{"compound": "SrIrPtAl5", "space_group": "Imm2", "method": "DFT (r2SCAN)", "Re ε_r at 633 nm wavelength": -7.8, "optical dielectric constant (imaginary part, 633 nm)": 13}
{"compound": "Sc4PdAl3", "space_group": "P4/mmm", "method": "DFT (r2SCAN)", "Re ε_r at 633 nm wavelength": -3.6, "optical dielectric constant (imaginary part, 633 nm)": 25}